Computed values

Within r2SCAN + defect scattering theory, off-center O_Ni in orthorhombic Ni5Al3 in Cmmm (Ni 4e site, a < b) (remark: not checked against measurements) is found to have an isotropic average of the dilute-limit defect resistivity per at.% of 31.2 μΩ cm per at.%, a dilute-limit defect resistivity per at.% for current along a of 21.6 μΩ cm per at.%, a residual resistivity increase per at.% of defects along [010], dilute limit of 48.1 μΩ cm per at.% and a c-axis residual resistivity per atomic percent in the dilute limit of 23.9 μΩ cm per at.%.
Within RPBE + defect scattering theory, an yttrium substitutional in cubic W in Im-3m (remark: spin-orbit coupling would change it) is found to have a dρ_0/dc (c → 0) of 4.16 μΩ cm per at.%.
Interstitial F in MoSi2 in I4/mmm was studied in PBEsol + defect scattering theory (remark: not checked against measurements; only the initial slope, as a whole at.% may add far less; may not be converged with the cell's size), where its isotropic average of the dilute-limit defect resistivity per at.% equals 25.9 μΩ cm per at.%.
An arsenic substitutional in cubic Mo in Im-3m was studied in LAK + defect scattering theory, where its dρ_0/dc (c → 0) equals 7.91 μΩ cm per at.%.
Interstitial Pt in NiSi2 in Fm-3m was studied in PBEsol + defect scattering theory (remark: not checked against measurements; the real crystal may never be dilute in its defects), where its dρ_0/dc (c → 0) equals 23.1 μΩ cm per at.%.
An interstitial chlorine atom in trigonal Pd2Al3 in P-3m1 was studied in PBEsol + defect scattering theory (remark: not checked against measurements; a host atom left its site as it relaxed), where its isotropic average of the dilute-limit defect resistivity per at.% equals 31.9 μΩ cm per at.%.
A silicon self-interstitial in tetragonal Ta2Si in I4/mcm was studied in RPBE + defect scattering theory (remark: not checked against measurements; a host atom left its site as it relaxed; spin-orbit coupling would change it), where its isotropic average of the dilute-limit defect resistivity per at.% equals 35.0 μΩ cm per at.%.
Within LAK + defect scattering theory, an interstitial nitrogen atom in hexagonal Zr4Al3 in P6/mmm (remark: not checked against measurements) is found to have an isotropic average of the dilute-limit defect resistivity per at.% of 34.9 μΩ cm per at.%.
A lanthanum substitutional in cubic Rh in Fm-3m was studied in LAK + defect scattering theory, where its dρ_0/dc (c → 0) equals 3.50 μΩ cm per at.%.
Within r2SCAN + defect scattering theory, off-center O_W in tetragonal WSi2 in I4/mmm (remark: not checked against measurements; only the initial slope, as a whole at.% may add far less) is found to have an isotropic average of the dilute-limit defect resistivity per at.% of 69.7 μΩ cm per at.%, a dilute-limit defect resistivity per at.% for current along a of 86.1 μΩ cm per at.% and a c-axis residual resistivity per atomic percent in the dilute limit of 37.0 μΩ cm per at.%.
Within RPBE + defect scattering theory, silicon incorporated on the aluminum sublattice in monoclinic CuAl in C2/m (Al 2d site, unit cell with β = 125°) (remark: not checked against measurements) is found to have an isotropic average of the dilute-limit defect resistivity per at.% of 2.17 μΩ cm per at.%.
Within r2SCAN + defect scattering theory, an interstitial nitrogen atom in hexagonal Al5W in P6_322 (remark: not checked against measurements; only the initial slope, as a whole at.% may add far less) is found to have an isotropic average of the dilute-limit defect resistivity per at.% of 12.6 μΩ cm per at.%, a dilute-limit defect resistivity per at.% for current along a of 12.2 μΩ cm per at.% and a c-axis residual resistivity per atomic percent in the dilute limit of 13.2 μΩ cm per at.%.